[HSE06 hybrid DFT] ordered Hf₀.₅Zr₀.₅O₂ (Pc), W–Mg defect pair (WHf–MgHf), polar orthorhombic phase, Hf and Zr in alternate (001) planes, charge +1, spin 1/2, about C1 symmetry, nucleus: W with 7 O at 1.77 to 2.27 Å, part of the defect, 3.77 Å from the atom with the most spin (remark: transition-metal guests' couplings missed their lab check; the PAW potential made test molecules' isotropic parts too large; the isotropic part lacks core polarization; in a test radical the isotropic part was over 25% off the all-electron value): principal ¹⁸³W hyperfine value (smallest in size) = -0.52 MHz, principal ¹⁸³W hyperfine value (middle in size) = -0.59 MHz, principal ¹⁸³W hyperfine value (largest in size) = -0.89 MHz